Calculated properties

Calculations on In replacing Ga (InGa) (site 1 of 4) in monoclinic intermetallic La2AgGa10 [C2/m] (1 out of 40) with r2SCAN+D3(BJ)-ATM (remark: doubtful: it includes the strain energy of another functional's geometry) yield a substitution energy E_sub of 0.29 eV. Calculations on Na replacing Li (NaLi) in layered RhLiO2 (1 out of 13) with HSE06 hybrid DFT (remark: doubtful: it includes the strain energy of another functional's geometry) yield a substitution energy E_sub of 0.67 eV. Calculations on In replacing Sc (InSc) in tetragonal scandium zirconium nitride (ScZr4N4) [I4/m] (1 out of 4) with SevenNet-0 (machine-learned potential) yield a substitution energy E_sub of 3.15 eV. Calculations on Bi replacing Te (BiTe) in tetragonal beryllium copper tin telluride (BeCu2SnTe4) [I-4] (1 out of 16) with r2SCAN+rVV10 yield a substitution energy E_sub of 1.29 eV. Calculations on Sb replacing Pt (SbPt) (next to 5 Se and 1 Te) in monoclinic ordered PtSe1.5Te0.5 [C2/m] (1 out of 12) with rVV10 yield a substitution energy E_sub of 0.80 eV. With HSE06 hybrid DFT, we obtain for In replacing Cd (InCd) in rhombohedral Zn3CdSeTe3 [R3m] (1 out of 4) (remark: doubtful: it includes the strain energy of another functional's geometry) a substitution energy E_sub of 1.24 eV. Calculations on In replacing Tl (InTl) in rhombohedral lutetium thallium sulfide (LuTlS2) [R-3m] (1 out of 7) with DFT (PBEsol) yield a substitution energy E_sub of 0.32 eV. With r2SCAN+rVV10, we obtain for Ca substituting for In in In2Ge2O7 [Fd-3m] (1 in 8) (remark: doubtful: it includes the strain energy of another functional's geometry) a substitution energy E_sub of -1.65 eV.